monoclinic hafnium oxide (P21/c, no. 14), Ru at an interstitial site, spin-polarized, total moment 2 μB at charge state +2 and 1 μB at charge state +1
functional: DD-r²SCAN
remark: the spin is unsure; such values missed their lab check
classical (Franck-Condon) emission energy for radiative electron capture at charge +2: 2.48 eV
optical ionization energy (vertical) for electron detrapping from charge +1: 4.29 eV